Crystal & Case & Method & Remark & Activation energy from the adsorbed reactant [eV] \\
\hline
splitting of Si(CH$_3$)(OH)* into co-products CH$_3$* and SiOH* on the (0001) face of ruthenium & - & r²SCAN+rVV10//rev-vdW-DF2 & the same calculation in rev-vdW-DF2 missed its lab check & 0.37 \\
dissociation of adsorbed MoF$_6$ into adsorbed MoF$_5$ and F on NH-precovered Mo(110) (5.3 NH per nm²) & 1.12 nm² cell & RPBE//rev-vdW-DF2 & the layer rearranges into a higher form than its reference, and a lower one may exist; DFT didn't follow the whole path; the saddle is mainly another motion than the bond's breaking & 0.15 \\